Q: What does PBEsol give for LaAg2Al3 (P6/mmm) (on the lattice of LaPd2Al3)?
A: The resistivity times mean free path, ρλ (along c) is 23.60 10⁻¹⁶ Ω m².

Task: estimate the r2SCAN result for Y4AgIn (P4/mmm).
Answer: resistivity times mean free path, ρλ (along c) 47.30 10⁻¹⁶ Ω m²

Task: estimate the r2SCAN result for LaY4Cu (P4/mmm).
Answer: resistivity times mean free path, ρλ (along c) 24.09 10⁻¹⁶ Ω m²

Q: What does r2SCAN give for Y3AgZn2 (P4/mmm)?
A: The resistivity times mean free path, ρλ (along c) is 16.52 10⁻¹⁶ Ω m².

Q: What does PBEsol give for RuAl5 (P4/mmm)?
A: The resistivity times mean free path, ρλ (along c) is 14.24 10⁻¹⁶ Ω m².

Task: estimate the r2SCAN result for Sr3InO (Pm-3m) (-2% biaxial strain in the (001) plane).
Answer: resistivity times mean free path, ρλ (along c) 36.26 10⁻¹⁶ Ω m² and mean in-plane stress, positive in tension -1.002 GPa

Task: estimate the r2SCAN result for Ga3Sb2 (P-3m1).
Answer: resistivity times mean free path, ρλ (along c) 17.30 10⁻¹⁶ Ω m²

Q: What does PBEsol give for TaAsP (P4/nmm)?
A: The resistivity times mean free path, ρλ (along c) is 22.62 10⁻¹⁶ Ω m².

Task: estimate the r2SCAN result for YRu2Ga3 (P6/mmm).
Answer: resistivity times mean free path, ρλ (along c) 10.14 10⁻¹⁶ Ω m²

Task: estimate the r2SCAN result for Y2InC (R-3m).
Answer: resistivity times mean free path, ρλ (along c) 34.79 10⁻¹⁶ Ω m²

Task: estimate the r2SCAN result for ZrMo2CN2 (I4mm) (on the lattice of ZrNb2CN2).
Answer: resistivity times mean free path, ρλ (along c) 223.4 10⁻¹⁶ Ω m²

Task: estimate the PBEsol result for CaScTaCu2 (I-4m2) (remark: doubtful: two programs disagree under PBEsol).
Answer: resistivity times mean free path, ρλ (along c) 20.97 10⁻¹⁶ Ω m²

Task: estimate the PBEsol result for Nb2Zn (P4/nmm).
Answer: resistivity times mean free path, ρλ (along c) 16.56 10⁻¹⁶ Ω m²

Task: estimate the r2SCAN result for MgSc2CSb (P4/mmm).
Answer: resistivity times mean free path, ρλ (along c) 18.18 10⁻¹⁶ Ω m²

Q: What does PBEsol give for CoAl (cobalt monoaluminide) (P4/mmm)?
A: The resistivity times mean free path, ρλ (along c) is 16.93 10⁻¹⁶ Ω m².

Task: estimate the r2SCAN result for LaZn3Si (P4mm).
Answer: resistivity times mean free path, ρλ (along c) 19.63 10⁻¹⁶ Ω m²

Q: What does PBEsol give for ScHfSb (P4/nmm)?
A: The resistivity times mean free path, ρλ (along c) is 39.85 10⁻¹⁶ Ω m².

Task: estimate the PBEsol result for SrAlSi (I41md) (remark: doubtful).
Answer: resistivity times mean free path, ρλ (along c) 20.69 10⁻¹⁶ Ω m²

Q: What does PBEsol give for Ti2VC2 (R-3m)?
A: The resistivity times mean free path, ρλ (along c) is 13.66 10⁻¹⁶ Ω m².

Q: What does r2SCAN give for Ta2WAl3 (R-3m) (on the lattice of Hf2WAl3)?
A: The resistivity times mean free path, ρλ (along c) is 14.02 10⁻¹⁶ Ω m².

Q: What does r2SCAN give for ZrIr2Zn (P4/mmm)?
A: The resistivity times mean free path, ρλ (along c) is 17.23 10⁻¹⁶ Ω m².

Q: What does r2SCAN give for SrZn3Ag2 (P6/mmm)?
A: The resistivity times mean free path, ρλ (along c) is 9.936 10⁻¹⁶ Ω m².

Task: estimate the r2SCAN result for Zr2Pt2GaAl (P-6m2).
Answer: resistivity times mean free path, ρλ (along c) 4.710 10⁻¹⁶ Ω m²

Task: estimate the r2SCAN result for SrGa5 (P6/mmm).
Answer: resistivity times mean free path, ρλ (along c) 21.66 10⁻¹⁶ Ω m²